{"formula": "an extra Ir atom in amorphous sp²-bonded BN", "case": "mean over cells' lowest sites", "xc": "r²SCAN+rVV10 on r²SCAN geometries", "remark": "not checked against measurements; the glass is a bond-switching model; the guest binds to a flaw of the glass in some cells", "transition level above valence band (+1/0) [eV]": 0.60, "transition level above valence band (0/-1) [eV]": 1.20}
{"formula": "wurtzite GaN", "sg": "P63mc", "case": "Si on Ga's site next to interstitial N, charge +1, spin 1/2, about Cs symmetry, nucleus: Ga with 4 N at 1.93 to 1.95 Å, 4.55 Å from the atom with the most spin, mean of 2 alike", "xc": "HSE06 hybrid DFT", "remark": "the isotropic part lacks core polarization", "principal ⁶⁹Ga hyperfine value (smallest in size) [MHz]": 5.02, "principal ⁶⁹Ga hyperfine value (middle in size) [MHz]": 5.12, "principal ⁶⁹Ga hyperfine value (largest in size) [MHz]": 9.38}
{"formula": "bare (001)-oriented monoclinic HfO2 surface", "case": "ordered monolayer of the carboxylic acid C13H10O2 (R-COOH → RCOO* + H*, R = biphenyl-4-yl, H* on a surface anion), 3.79 × 10¹⁴ molecules/cm², 2 per cell", "xc": "rev-vdW-DF2", "remark": "this kind of calculation missed its lab check; includes a rearrangement of the surface", "monolayer thickness (from the uncoated surface's top atom to the molecules', not counting H) [Å]": 9.0}
{"formula": "hydroxylated (0001) surface of wurtzite ZnO with 5.6 bridging OH groups per nm²", "case": "surface Zn atom (bonded to 4 O; 1.2 Å below the adsorbate-free surface's top heavy atom; one of 2 alike) beside intact adsorbed ClF3, 0.92 nm⁻² coverage", "xc": "r²SCAN on r²SCAN+rVV10 geometries", "remark": "the slab has an unscreened polarization field; partly dissociated, with a bond stretched by over 18%; at best metastable, as a reacted form is lower; a bond of the surface opens", "Bader charge of Zn (ground state) [e]": 1.32, "Bader charge of Zn (with the core hole, counting its charge) [e]": 1.88, "range of the initial-state Zn 2p3/2 shifts over the like atoms (highest less lowest) [eV]": 0.14}
{"formula": "rutile germania", "sg": "P4₂/mnm", "case": "Er substitutional on Ge, μi = μi(pure element) for every species", "xc": "r²SCAN with HSE06 band edges", "remark": "the guest's 4f shell is frozen; not checked against measurements", "formation energy with Fermi level in mid gap [eV]": -1.86, "most stable charge with Fermi level in mid gap [e]": -1}
{"formula": "reaction Ti(N(CH3)2)4(g) + Si2H6(g) → TiSi2(s) + 2 HN(CH3)2(g) + 2 CH3NCH2(g) + 3 H2(g)", "xc": "CCSD(T) with measured sublimation enthalpies and rev-vdW-DF2's formation energy of the solid", "reaction enthalpy at 298 K [eV]": 1.52}
{"formula": "SiO2(101) (α-cristobalite, 4.9 single silanols/nm²)", "case": "reaction O-InMe2* + H → O-InMe* + CH4 (ligand's removal by a hydrogen atom; following O-H* + InMe3 → O-InMe2* + CH4; the grafted In is bonded to one O and one OH of the surface), 1.63 nm² supercell", "xc": "r²SCAN+rVV10", "remark": "not checked against measurements; an electron probably moves, or a bond changes, on adsorption; the surface has already gained unpaired spins", "adsorption energy before reaction (negative if bound) [eV]": -0.44}
{"formula": "hydroxylated (0001) slab of hexagonal La2O3 (OH coverage: 10.0 nm⁻²)", "case": "N atom (in C4H12N2Ti; bonded to 2 C and Ti; accepting an H bond from O; one of 2 alike) of the adsorbed product of the step O-H* + O-Ti(NMe2)3* → (O)2Ti(NMe2)2* + HNMe2 (earlier: Ti(NMe2)4 binds at O-H and loses NMe2 as HNMe2), 0.83 nm⁻² coverage", "xc": "PBEsol ΔSCF on r²SCAN+rVV10 geometries", "remark": "not checked against measurements; one of several forms of this termination; the surface is metastable, as it has a lower form; the product may have lower forms; a little less sure, as it converged slowly", "core-level N 1s binding-energy shift (relative to N bonded to 2 C and Ti in gaseous Ti(NMe2)4) [eV]": -1.32}
{"formula": "monoclinic zirconia", "case": "Ge-Ti pair (GeZr–TiZr), energetically preferred configuration in each charge state", "xc": "DD-r²SCAN", "remark": "not checked against measurements", "lowest principal value of the elastic dipole (positive if it expands the crystal) (charge -2, Fermi level at the valence band top) [eV]": -1.7, "middle principal value of the elastic dipole (positive if it expands the crystal) (charge -2, Fermi level at the valence band top) [eV]": 5.2, "highest principal value of the elastic dipole (positive if it expands the crystal) (charge -2, Fermi level at the valence band top) [eV]": 12.3}
{"formula": "reaction Cu(Cp)* → Cu(cyclo[CCHCHCHCH])* + H* on Cu(111)", "xc": "harmonic transition-state theory on r²SCAN+rVV10//rev-vdW-DF2", "remark": "the same calculation in rev-vdW-DF2 missed its lab check on barriers; an adsorbate's ring lies on the surface, and has nearly left its metal", "log10 of the backward rate constant in s⁻¹ (300 °C, per site at unit coverages)": 5.3}
{"formula": "β-Si3N4", "sg": "P63/m", "case": "Mg on Si's site next to Si on N's site, on the N site with 3 Si neighbours at a mean 1.74 Å, net spin 0 μB at charge +3 and 1 μB at charge +2", "xc": "DD-r²SCAN", "remark": "it has rearranged away from the named sites", "transition level above valence band (+3/+2) [eV]": 2.92, "transition level below conduction band (+3/+2) [eV]": 4.03}
{"formula": "amorphous In-Zn mixed oxide with a molar In-to-Zn ratio of 1:3", "case": "O atom (bonded to 2 In and 2 Zn; 3.13 Å from the defect) (the higher in coupling of 2 such) at an O vacancy holding one H (charge +1; as H on metal; the missing O was bonded to 1 In and 3 Zn; nearest metals Zn at 1.8 Å, Zn at 2.0 Å, In at 2.4 Å, Zn at 2.5 Å and Zn at 3.0 Å)", "xc": "HSE06 on r²SCAN geometries", "remark": "such values missed their lab check; a learned potential made the glass", "quadrupole coupling C_Q of ¹⁷O [MHz]": 1.62}
{"formula": "NiSi", "sg": "Pnma", "case": "V on Si's site, rich limits set by the pure elements or spontaneous vacancies, ignoring other compounds", "xc": "PBEsol on r²SCAN geometries", "remark": "not checked against measurements", "solution energy (Ni-rich, V from bulk V) [eV]": 0.78, "solution energy (Si-rich, V from bulk V) [eV]": 1.96}
{"formula": "the reaction CH3OH* → CH2OH* + H* on Mo(110) precovered with 10.7 O per nm²", "case": "1.12 nm² cell", "xc": "r²SCAN+rVV10//rev-vdW-DF2", "remark": "the same calculation in rev-vdW-DF2 missed its lab check on clean surfaces' barriers; the layer rearranges into a lower form than its reference; the layer has a lower arrangement that the search missed", "reverse activation barrier from the separately adsorbed products [eV]": 1.08}
{"formula": "Bi2Se3", "sg": "R-3m", "case": "cleavage on the (0001) plane, tetradymite structure, cut between atomic planes 2.80 Å apart, with Se outermost on both sides", "xc": "r²SCAN+rVV10", "longitudinal elastic stiffness along the plane's normal [GPa]": 36}
{"formula": "reactant complex (RC) for the ligand-exchange reaction AlF3 + SiH(CH3)3 → AlHF2 + SiF(CH3)3 in the gas phase", "case": "in the singlet electronic state", "xc": "PBE0-D3(BJ)//ωB97X-D3(BJ)", "remark": "not checked against measurements", "enthalpy at 298 K relative to the separated reactants [kJ/mol]": -70.2}
{"formula": "amorphous In-Zn oxide (In:Zn = 1:1)", "case": "O atom (bonded to 1 In and 3 Zn; 3.87 Å from the defect) at interstitial H (charge +1; as a hydroxyl; nearest metals Zn at 2.3 Å, Zn at 2.3 Å, Zn at 2.6 Å, Zn at 2.9 Å and In at 3.0 Å)", "xc": "r2SCAN meta-GGA", "remark": "not checked against measurements; a learned potential made the glass; without the cell's charged background, about 0.2 eV higher per unit of positive charge; with the core hole its sign may differ", "initial-state O 1s binding-energy shift (relative to its element's mean in the defect-free film) [eV]": 0.10, "initial-state O 1s binding-energy shift (relative to the same atom without the defect) [eV]": -0.01}
{"formula": "Nb4N3", "sg": "I4/mmm", "case": "vacancy-mediated migration of La, replacing niobium, with a niobium-site vacancy as its partner", "xc": "r2SCAN meta-GGA", "Bader charge of La (in the lowest state) [e]": 1.47, "magnetic moment of La (in the lowest state) [μB]": 0, "relaxation volume (in the lowest state) [Å³]": 9.2, "shortest La-N distance (in the lowest state) [Å]": 2.33, "shortest La-Nb distance (in the lowest state) [Å]": 3.00}
{"formula": "zinc-blende ZnSe", "sg": "F-43m", "case": "In on Zn's site, charge +1, no free-carrier scattering, 1e20 defects/cm³", "xc": "r²SCAN + T-matrix and Boltzmann transport", "remark": "this method missed its lab check on dopants that give free carriers; the defect's scattering is probably a little low", "lattice thermal conductivity at 300 K (with only the defect's force-constant change) [W/(m K)]": 17.2}
{"formula": "Ge on Si's site with added H near the interface of nitrided SiO2 on the polar faces of 4H-SiC", "case": "3.2 Å from interface 1 into the 4H-SiC, Si-face (0001) 4H-SiC in contact with nitrided SiO2", "xc": "r2SCAN meta-GGA", "remark": "one site in one model; the same calculation in HSE06 missed its lab check", "transition level above valence band of 4H-SiC (+1/-1) [eV]": 1.65}
{"formula": "isolated-molecule (gas-phase) reaction Mo(N(CH3)2)4 + N2H4 → Mo(N(CH3)2)3(NH2NH) + HN(CH3)2", "xc": "ωB97M-V//ωB97X-D3(BJ)", "remark": "this method missed its lab check on transition metals' reaction enthalpies", "reaction enthalpy at 298 K [kJ/mol]": -2.3, "Gibbs energy of reaction at 100 °C and 1 bar [kJ/mol]": -5.7, "Gibbs energy of reaction at 200 °C and 1 bar [kJ/mol]": -7.4, "Gibbs energy of reaction at 300 °C and 1 bar [kJ/mol]": -9.2, "Gibbs energy of reaction at 400 °C and 1 bar [kJ/mol]": -11.1}
{"formula": "substitutional germanium on an zirconium site in a-Zr41Si11N48", "case": "sample mean, one value per site", "xc": "PBEsol on r²SCAN geometries", "remark": "not checked against measurements; a learned potential made the glass; other atoms move most in some hops; sites were chosen for an easy hop of the host's atom", "barrier to hop into a neighbouring Zr vacancy [eV]": 1.09}
{"formula": "gaseous TiCl3(hfac)⁺", "case": "doublet, cation of: trichloro(hexafluoroacetylacetonato)titanium", "xc": "ωB97X-D3(BJ)", "shortest Ti-Cl distance (center to ligand) [Å]": 2.107, "longest Ti-Cl distance (center to ligand) [Å]": 2.299, "shortest Ti-O distance (center to ligand) [Å]": 1.891, "longest Ti-O distance (center to ligand) [Å]": 1.899, "smallest Cl-Ti-Cl angle [degrees]": 67, "largest Cl-Ti-Cl angle [degrees]": 112}
{"formula": "amorphous Ga-Zn mixed oxide with a molar Ga-to-Zn ratio of 1:5", "case": "O atom (bonded to 4 Zn; 3.23 Å from the defect) at an O vacancy (charge +2; the missing O was bonded to 4 Zn; nearest metals Zn at 2.1 Å, Zn at 2.6 Å, Zn at 2.7 Å, Zn at 2.8 Å and Zn at 3.4 Å)", "xc": "LAK on r²SCAN geometries", "remark": "such values missed their lab check; a learned potential made the glass", "quadrupole coupling C_Q of ¹⁷O [MHz]": 1.70}